r2SCAN+U+rVV10 gives Li8Fe4O11 in P1, triclinic an enthalpy of formation of -1.88 eV atom⁻¹.
r²SCAN predicts that ErMn2B6 in Immm, orthorhombic has an enthalpy of formation of -0.58 eV atom⁻¹.
r2SCAN0 predicts that ordered Mg0.75Hg0.25Te in P-43m, cubic has an enthalpy of formation of -0.94 eV atom⁻¹.
r2SCAN+U gives LuTiO3 in Pnma an enthalpy of formation of -3.56 eV atom⁻¹.
r²SCAN predicts that NaGaTe2 in I4/mcm, tetragonal has an enthalpy of formation of -0.72 eV atom⁻¹.
r²SCAN predicts that Y2CuGaGe2 in Pmm2, orthorhombic has an enthalpy of formation of -0.78 eV atom⁻¹.
r²SCAN predicts that Sc3Pd2In3 in P-62m, hexagonal has an enthalpy of formation of -0.76 eV atom⁻¹.
r²SCAN gives TcCo2In4 in P4/mmm, tetragonal an enthalpy of formation of 0.12 eV atom⁻¹.
r²SCAN predicts that HfRhGe in P-62m, hexagonal has an enthalpy of formation of -0.94 eV atom⁻¹.
r2SCANh gives BiBO3 in P2_1/c, monoclinic an enthalpy of formation of -1.98 eV atom⁻¹.
r²SCAN predicts that Ti3Au4 in I4/mmm has an enthalpy of formation of -0.47 eV atom⁻¹.
r²SCAN gives SrAl9ZrO15(BO3) in P6_3/m, hexagonal an enthalpy of formation of -3.32 eV atom⁻¹.
r²SCAN gives YCu4In in F-43m, cubic an enthalpy of formation of -0.30 eV atom⁻¹.
r²SCAN gives AgBS2 in I-42d, tetragonal an enthalpy of formation of -0.33 eV atom⁻¹.
r²SCAN gives Ru3Si in Fm-3m, cubic an enthalpy of formation of -0.02 eV atom⁻¹.
r²SCAN gives CF-type CaAl2O4 an enthalpy of formation of -3.31 eV atom⁻¹. In experiments on CaAl2O4 (P21/c), the formation enthalpy is -2326.3 kJ/mol (298.15 K).
r2SCAN+D4 predicts that HfSe5 in Cmcm has an enthalpy of formation of -0.75 eV atom⁻¹.
r2SCAN+rVV10 predicts that MgTeO4 in P2/c, monoclinic has an enthalpy of formation of -1.84 eV atom⁻¹.
rev-vdW-DF2 predicts that Cs2AgSbCl6 double perovskite in Fm-3m has an enthalpy of formation of -1.46 eV atom⁻¹.
HSE predicts that ilmenite NaBiO3 in R-3, rhombohedral has an enthalpy of formation of -1.10 eV atom⁻¹.
r²SCAN predicts that Ba2CrTaO6 in P63/mmc has an enthalpy of formation of -3.13 eV atom⁻¹.
r²SCAN predicts that LaGaOS2 in Pbcm, orthorhombic has an enthalpy of formation of -2.15 eV atom⁻¹.
r²SCAN predicts that Sr6N3I2Br in P-3m1 has an enthalpy of formation of -1.37 eV atom⁻¹.
r2SCAN+rVV10 gives Ba3Pt4Bi4 in Imm2, orthorhombic an enthalpy of formation of -0.75 eV atom⁻¹.